According to r²SCAN+rVV10, the InP(110) surface carrying 1.4 adsorbed nitrogen atoms per nm², with no adsorbates beforehand (1.47 nm² cell) (remark: a rebuilt layer, which a real surface needn't reach; this coverage is unstable against its neighbours, or a lower structure was missed) has an avg. Bader partial charge prior to modification, surface In binding 1 added N of 0.89 e, a mean Bader charge of surface In bonded to 1 added N, after modification of 1.12 e, an avg. In-P back bond length, surface before modification, intact bonds, surface In with 1 added N of 2.535 Å and a mean bond distance from surface In carrying 1 added N to its back-bonded P neighbors, intact bonds, after modification of 2.517 Å.
According to HSE06 on r²SCAN+rVV10 geometries, a bilayer of GaSe-type Ga2SeTe (Te-Ga-Ga-Se from the bottom) on SnSe2 in AbC BccB stacking (sites lettered from the bottom, anions in capitals, strained to a common lattice) (remark: not checked against measurements) has an energy of the valence band top at the Gamma point measured from the vacuum level above of -5.688 eV, a VBM weight on layer 1 from the bottom of 0.00 %, a VBM weight on layer 2 from the bottom of 100 %, a M-point conduction-band minimum (CBM) measured from the upper-surface vacuum level of -5.383 eV, a fraction of the CBM state localized on layer 1 from the bottom of 97 % and a fraction of the CBM state localized on layer 2 from the bottom of 3 %.
According to harmonic transition-state theory on optB88-vdW//rev-vdW-DF2, the reaction SiH3Br* → SiH3* + Br* on Si-terminated HfSi(210) (axes b < c < a) (remark: the same calculation in rev-vdW-DF2 missed its lab check on barriers; it probably has a faster way to split) has a log₁₀ of the forward rate constant kf (s⁻¹) at 200 °C of 8.4, a log₁₀ of the forward rate constant kf (s⁻¹) at 300 °C of 9.1, a log₁₀ of the forward rate constant kf (s⁻¹) at 400 °C of 9.7, a log10 of the site-normalized backward rate constant in s⁻¹ at unit coverages, 300 °C of 5.7 and a log10 of the probability of reaction per surface impingement from the gas at 300 °C of 0.0.
According to HSE06-D3(BJ)//r²SCAN+rVV10 with a CCSD(T) cluster correction, the etch step (*N)2Si(OH)2 + H2O(g) → (*N)Si(OH)3 + *NH (H2O breaking the Si-N back bond; once the site has reacted with 1 H2O) on β-Si3N4(10-10) slab capped with 4.5 NH2/nm² and 4.5 NH/nm² (1.32 nm² cell) (remark: not checked against measurements) has a binding energy of the reactant to the surface (negative if bound) of -0.60 eV and a product energy relative to the separated reactants of -0.17 eV.